First-principles data

a-SiO$_2$ slab with 4.1 surface OH per nm², isopropoxodimethylaluminium adsorbed on a full inhibitor layer of acetic acid (bound by AcOH + OH* → C2H3O2* + H2O; 3.4 per nm²), less one molecule per cell,, at a gas pressure of 10 Pa, in a 1.45 nm² simulation cell by transition-state theory on rev-vdW-DF2//r2SCAN+rVV10 (remark: not checked against measurements; one patch of a glass that a learned potential made; the slab has a lower form; with estimated vibrations) → log10 of the equilibrium fractional coverage by the intact molecule, ignoring reactions (250 °C) -4.3
clean (110) surface of tungsten, tetrakis(dimethylamido)hafnium adsorbed on a full inhibitor layer of 1-hexyne (bound by BuCCH → C6H9* + ½ H2; 5.4 per nm²), less one molecule per cell,, at a gas pressure of 10 Pa, in a 1.48 nm² simulation cell by transition-state theory on optB88-vdW//r2SCAN+rVV10 (remark: not checked against measurements; with estimated vibrations) → log10 of the equilibrium fractional coverage by the intact molecule, ignoring reactions (250 °C) -8.8